First-principles data

monoclinic CdZn5S3Se3 in Cm, No. 8, -0.5% biaxial strain in the (001) plane
functional: SevenNet-0 (machine-learned potential)
E(ε) − E(0): 0.308 meV per atom
mean in-plane stress σ∥ (positive = tensile): -0.433 GPa